Calculated properties

CaNb2Ru3 (space group P4/mmm), Au substituting for Ru (14-fold site), 1 in 12 | DFT (PBEsol) | substitution energy: 1.00 eV